DFT results

When the (10-2) facet of Li<sub>2</sub>SnO<sub>6</sub>H<sub>6</sub> [No. 14] is calculated with r²SCAN, the surface energy per unit area is 0.47 J/m^2.